Formula & Symmetry & Method & Result \\
\hline
Ca$_5$Ir$_{19}$P$_{12}$ & P-62m, no. 189 & DFT (r2SCAN) & 3d-projected local density of states at the Fermi level per eV per calcium atom 0.25; 5d-projected local density of states at the Fermi level per eV per iridium atom 0.40; 3p-projected local density of states at the Fermi level per eV per phosphorus atom 0.17 \\
Ag$_2$Au$_4$Zn$_9$ & P-3m1, no. 164 & DFT (r2SCAN) & 4d-projected local density of states at the Fermi level per eV per silver atom 0.028; 5d-projected local density of states at the Fermi level per eV per gold atom 0.040; 3d-projected local density of states at the Fermi level per eV per zinc atom 0.003 \\